{"compound": "gas-phase reaction SnCl3(NHiPr) → SnCl3(NH2) + propene", "method": "transition-state theory on r2SCAN-D4//PBE0-D3(BJ)", "remark": "not checked against measurements", "log10 of the high-pressure rate constant in s⁻¹ (200 °C)": -13.2, "log10 of the high-pressure rate constant in s⁻¹ (300 °C)": -8.5, "log10 of the high-pressure rate constant in s⁻¹ (400 °C)": -5.2}
{"compound": "CH3CH(CH3)O* dissociation to CH3C(CH3)O* + H* at the (110) surface of tungsten", "method": "optB88-vdW//rev-vdW-DF2", "remark": "the same calculation in rev-vdW-DF2 missed its lab check", "activation barrier from the adsorbed reactant [eV]": 0.94}
{"compound": "Y-doped polar orthorhombic Hf0.5Zr0.5O2 (Pca2₁) with Y on 6.25% of cation sites and charge-compensating vacancies on 1.56% of O sites", "system": "stress-free, one quasi-random Hf15Zr15Y2O63 cell, single domain, axis 1 the long one and 3 along the polarization as counted from fluorite", "method": "r2SCAN+rVV10", "remark": "not checked against measurements", "elastic constant C44 [GPa]": 87, "elastic constant C55 [GPa]": 83, "elastic constant C66 [GPa]": 118}
{"compound": "gas-phase dissociative ionization e⁻ + Si(nPr)(OMe)3 → Si(OMe)3⁺ + nPr + 2 e⁻", "method": "B2GP-PLYP-D3(BJ)//ωB97X-D3(BJ)", "remark": "not checked against measurements", "thermochemical threshold energy at 0 K [eV]": 9.90}
{"compound": "HfClBr2⁻(g) → HfBr2(g) + Cl⁻(g)", "method": "ωB97M-V//ωB97X-D3(BJ)", "remark": "not checked against measurements; spin-contaminated", "dissociation energy at 0 K [eV]": 2.83}
{"compound": "bare Ir(111)", "system": "surface Ir atom (bonded to 9 Ir, and to Ti of the adsorbate; 0.1 Å above the adsorbate-free surface's top heavy atom) beside intact adsorbed TiCl4, coverage 0.98 per nm²", "method": "PBEsol ΔSCF on r2SCAN+rVV10 geometries", "remark": "its lab check passed, but had no case like this", "core-level Ir 4f7/2 binding energy (from the Fermi level, calibrated to one measured line) [eV]": 60.47, "core-level Ir 4f7/2 binding-energy shift (relative to the substrate's own line) [eV]": -0.34}
{"compound": "low-density a-InGaZnO4 (ρ = 5.53 g/cm³)", "system": "Zn atom (bonded to 4 O; 2.50 Å from the defect) at interstitial H (charge -1; as a hydroxyl; nearest metals Zn at 2.5 Å, Zn at 2.5 Å, In at 2.6 Å, Ga at 2.7 Å and Ga at 2.9 Å)", "method": "HSE06 on r2SCAN geometries", "remark": "such values missed their lab check; a learned potential made the glass; metals trap two of the electrons, and in HSE06 such forms are almost never as stable as charge +1", "quadrupole coupling C_Q of ⁶⁷Zn [MHz]": -15.4}
{"compound": "Sm-doped polar orthorhombic Hf0.5Zr0.5O2 (Pca2₁) with Sm on 6.25% of cation sites and charge-compensating vacancies on 1.56% of O sites", "system": "stress-free, one quasi-random Hf15Zr15Sm2O63 cell, uniform polarization reversal with the polar and spacer layers swapping roles", "method": "r2SCAN+rVV10", "remark": "not checked against measurements", "switching barrier [meV per formula unit]": 49.3, "energy of the reversed state relative to the start, with the dopants left in place [meV per formula unit]": 21.1, "spontaneous polarization (half the charge switched along c) [μC/cm²]": 48.0}
{"compound": "coherently strained Mo on TiN(111) with a full O monolayer where the next N layer would sit", "system": "3 monolayers", "method": "r2SCAN+rVV10", "remark": "an idealized termination", "work function [eV]": 4.50, "shortest distance from the first layer to substrate O [Å]": 2.09, "Bader charge per atom of the first layer [e]": 0.33, "magnitude of the top layer's Hirshfeld spin moment per atom [μB]": 0.00, "top layer's d-band centre relative to the Fermi level [eV]": -0.19}
{"compound": "amorphous In-Ga-Zn oxide (In:Ga:Zn = 3:1:2)", "system": "O atom (bonded to 1 In, 1 Ga and 1 Zn; to 2 In, 1 Ga and 1 Zn without the defect; 3.05 Å from the defect) at an O vacancy holding one H (charge -1; as H on metal; the missing O was bonded to 1 In, 1 Ga and 2 Zn; nearest metals Zn at 1.9 Å, Ga at 1.9 Å, Zn at 2.4 Å, In at 3.2 Å and Ga at 3.4 Å)", "method": "LAK on r2SCAN geometries", "remark": "such values missed their lab check; a learned potential made the glass; it may ionize in a larger cell; metals trap two of the electrons, and in HSE06 such forms are almost never as stable as charge +1", "quadrupole coupling C_Q of ¹⁷O [MHz]": 3.87}
{"compound": "rutile stannic oxide", "system": "H_{i}", "method": "r2SCAN with HSE06 band edges", "highest stable charge [e]": 1, "lowest stable charge [e]": 0.00}
{"compound": "amorphous SiO2 surface with 4.1 OH groups per nm²", "system": "band of the rock of CH3 bonded to Si (2 modes per cell) at the reacting site after the step O-H* + SiMe2(NMe2)2 → O-SiMe(NMe2)2* + CH4, 1.5 nm² cell", "method": "r2SCAN+rVV10", "remark": "such values missed their lab check in r2SCAN+rVV10; one small patch, and a learned potential made the glass; the product may have lower forms", "harmonic wavenumber of the band's lowest mode [cm-1]": 795, "harmonic wavenumber of the band's highest mode [cm-1]": 829}
{"compound": "Ga-doped 4H-SiC (P6₃mc, 1.56% of C sites substituted, 7.6×10²⁰ cm⁻³)", "system": "periodic array of neutral dopants, site beside 4 Si (hexagonal), at the undoped r2SCAN lattice, site symmetry 3m, no spin-orbit coupling", "method": "HSE06 on r2SCAN geometries", "remark": "not checked against measurements; another form is close in energy, and other methods may prefer it", "calculated mean energy of the second-lowest minority-spin impurity band in the gap (above the valence band edge) [eV]": 1.39, "calculated bottom of the second-lowest minority-spin impurity band in the gap (above the valence band edge) [eV]": 1.25, "calculated top of the second-lowest minority-spin impurity band in the gap (above the valence band edge) [eV]": 1.76, "filling of the second-lowest minority-spin impurity band in the gap [%]": 75, "share on Ga of the second-lowest minority-spin impurity band in the gap [%]": 32, "share on Ga's neighbors of the second-lowest minority-spin impurity band in the gap [%]": 27}
{"compound": "interstitial oxygen near the interface between amorphous Al2O3 and bixbyite In2O3(001)", "system": "1.9 Å into the amorphous Al2O3 from interface 2, bonded to 2 Al + 1 In at charge +2, bonded to 4 Al at charge -2", "method": "HSE06", "remark": "one site in one model; the defect moves or rebonds away from this site; its depth differs with its charge; this method missed its lab check", "isotropic O-17 hyperfine coupling of the atom with the most spin (charge state +1) [MHz]": -46.9}
{"compound": "wurtzite-type AlN with indium on 8.33% of the cation sites, filling adjoining basal planes sequentially", "system": "stress-free, Al44In4N48 cell", "method": "r2SCAN+rVV10", "effective coordination number of Al": 4.0, "mean bond length of Al [Å]": 1.897, "effective coordination number of In": 4.0, "mean bond length of In [Å]": 2.090, "effective coordination number of N": 3.9, "mean bond length of N [Å]": 1.905}
{"compound": "fcc Cu asymmetric Σ75 grain boundary (3 -4 0)/(2 -11 10) (52.2°) with interstitial S", "system": "site ranked 33 of 62 from the most stable by a learned potential, 1.04 solute atoms per nm²", "method": "r2SCAN", "remark": "not checked against measurements; the solute changed the boundary's structure", "segregation energy from its most stable site in bulk Cu (negative if bound) [eV]": -0.56}
{"compound": "the reaction AlH(acac)* → Al(acac)* + H* on Al/Co-terminated CoAl(110)", "system": "acac: acetylacetonate", "method": "rev-vdW-DF2", "Al-H distance in the transition state (breaking bond) [Å]": 2.33, "magnitude of the transition state's imaginary frequency (rigid slab) [cm-1]": 352, "net Bader charge on the adsorbate in the transition state [e]": 0.72}
{"compound": "solution-phase equilibrium [Hf(OH)3(H2O)4]⁺ ⇄ [Hf(OH)4(H2O)2] + H⁺ + H2O (solvent: water)", "method": "ωB97M-V/SMD//B3LYP-D4 with 12 explicit outer waters plus a DLPNO-CCSD(T) correction found without them", "remark": "the same calculation in ωB97M-V/SMD missed its lab check; the method's mean absolute error on like measurements is 1.9 log units", "pKa at 25 °C": 5.5}
{"compound": "pristine platinum (111) surface", "system": "one impact of a neutral 4 eV Xe atom, incident at 45° from the normal, on a line that passes 1.30 Å from Pt at the top and 0.93 Å from Pt at the top, slab at 0 K, depths below the host's highest atom, negative above it", "method": "r2SCAN molecular dynamics", "remark": "one trajectory, not a mean", "gain in potential energy (at 160.2 fs) [eV]": 1.72, "gain in potential energy (at 172.2 fs) [eV]": 1.55, "gain in potential energy (at 250.2 fs) [eV]": 1.12, "gain in potential energy (at 286.2 fs) [eV]": 1.17, "gain in potential energy (at 322.2 fs) [eV]": 0.95, "gain in potential energy (at 394.2 fs) [eV]": 0.46}
{"compound": "gas-phase dissociative ionization e⁻ + AgCl(CNMe) → Ag(CNMe) + Cl⁺ + 2 e⁻", "system": "CNMe: methyl isocyanide", "method": "PBE0-D3(BJ)//ωB97X-D3(BJ)", "remark": "not checked against measurements", "thermochemical threshold energy at 0 K [eV]": 17.47}
{"compound": "gaseous dichloro(methyl)aluminium (AlMeCl2)", "system": "Al atom (bonded to C and 2 Cl), isolated molecule", "method": "r2SCAN+rVV10", "bond length Al-C [Å]": 1.92, "bond length Al-Cl [Å]": 2.09}
{"compound": "removal of PH3 from gaseous Fe(CO)4(PH3) to leave Fe(CO)4", "method": "B2GP-PLYP-D3(BJ)//ωB97X-D3(BJ)", "remark": "not checked against measurements; the double hybrid and the other functionals disagree; a ground state's spin is unsure; spin-contaminated", "bond dissociation energy at 0 K [eV]": 3.22}
{"compound": "gas-phase reaction Al(CH3CH(CH3)O)(CH3)2 + Si(NH2)4 → Al(NHSi(NH2)3)(CH3CH(CH3)O)(CH3) + CH4", "system": "second reactant: a molecular model of an amino group; surface modeled: silicon nitride", "method": "transition-state theory with Eckart tunneling on PW6B95-D3(BJ)//ωB97X-D3(BJ)", "remark": "not checked against measurements", "log10 of the rate constant in cm³ molecule⁻¹ s⁻¹ (100 °C, high-pressure limit)": -17.9, "log10 of the rate constant in cm³ molecule⁻¹ s⁻¹ (200 °C, high-pressure limit)": -17.7, "log10 of the rate constant in cm³ molecule⁻¹ s⁻¹ (300 °C, high-pressure limit)": -17.5, "log10 of the rate constant in cm³ molecule⁻¹ s⁻¹ (400 °C, high-pressure limit)": -17.3}
{"compound": "surface reaction CH3CH(a) → CH3(a) + CH(a) on Si-terminated MnP-structured RhSi(011) (axes b < a < c)", "method": "rev-vdW-DF2", "remark": "this method missed its lab check", "activation barrier from the adsorbed reactant [eV]": 2.00}
{"compound": "S on Pt's site in free-standing monolayer 1T-PtS2", "method": "rev-vdW-DF2", "most stable charge with Fermi level in mid gap [e]": 0.00}
{"compound": "ligand substitution in water ([Fe(C3H2O4)(H2O)4]⁺ + C3H2O4²⁻ ⇄ [Fe(C3H2O4)2(H2O)2]⁻ + 2 H2O)", "system": "ligand, in any protonation state: malonate", "method": "r2SCAN-D4/SMD//B3LYP-D4 with 12 explicit outer waters", "remark": "the same calculation in ωB97M-V/SMD missed its lab check; the method's mean absolute error on like measurements is 1.9 log units", "log10 of the binding constant at 25 °C": 7.3}
{"compound": "reaction of the OH⁻ anion with In(OH)2(H2O)–OIn(OH)2(H2O) (model compound for In2O3) that cleaves the In–O linkage in water", "system": "3 further explicit waters, etchant at 1 mol/L, hydrolysis", "method": "ωB97M-V/C-PCM//B3LYP-D4", "remark": "this method missed its lab check; includes the metal's uptake of water; the metal may hold too few waters; forms with a further bridge, which can be much lower, were left out", "Gibbs energy of the reactant complex relative to the separated reactants (25 °C) [kJ/mol]": -94.8, "Gibbs energy of the transition state relative to the separated reactants (In-O breaks, 25 °C) [kJ/mol]": -69.0, "Gibbs energy of the product complex relative to the separated reactants (25 °C) [kJ/mol]": -69.5}
{"compound": "ML CuInP2S6 (CuInP2S6 prototype)", "system": "at -1% biaxial strain, relaxed from a polar start, dipole pointing up", "method": "PBEsol with spin-orbit coupling", "remark": "not checked against measurements", "valence band maximum relative to the vacuum above (at Γ) [eV]": -5.725, "conduction band minimum relative to the vacuum above (at Γ) [eV]": -3.968}
{"compound": "GaN (gallium(III) nitride)", "system": "Bi_{Ga}, neutral, 1e20 defects/cm³, averaged over directions", "method": "r2SCAN + T-matrix and Boltzmann transport", "remark": "this method missed its lab check", "lattice thermal conductivity at 200 K [W/(m K)]": 102, "lattice thermal conductivity at 400 K [W/(m K)]": 67.0, "lattice thermal conductivity at 600 K [W/(m K)]": 51.5}
{"compound": "the aqueous equilibrium [In(H2O)6]³⁺ + C2F3O2⁻ ⇌ [In(C2F3O2)(H2O)5]²⁺ + H2O", "system": "ligand, in any protonation state: trifluoroacetate", "method": "PBE0-D3(BJ)/SMD//B3LYP-D4 with no outer waters", "remark": "the same calculation in ωB97M-V/SMD missed its lab check; the method's mean absolute error on like measurements is 8.8 log units", "log10 of the binding constant at 25 °C": 5.7}
{"compound": "the reaction SiClF3* → SiClF2* + F* on Si-terminated tetragonal MoSi2(112)", "method": "RPBE//rev-vdW-DF2", "remark": "not checked against measurements", "reaction energy (each species adsorbed separately) [eV]": -0.98}
{"compound": "(111) surface of silicon with every outermost atom terminated by a single hydrogen atom", "system": "etch step (*Si)GeCl3 + HCl(g) → *SiH + GeCl4(g) (HCl breaking the last Ge-Si back bond), 1.15 nm² cell", "method": "HSE06-D3(BJ)//r2SCAN+rVV10 with a CCSD(T) cluster correction", "remark": "r2SCAN+rVV10 missed its lab check on barriers", "activation barrier (from the adsorbed state) [eV]": 2.81, "transition-state energy (relative to the separated reactants) [eV]": 2.59, "reverse barrier (from the adsorbed products) [eV]": 2.63, "overall barrier (largest rise from any state to a later one, desorption included) [eV]": 2.81}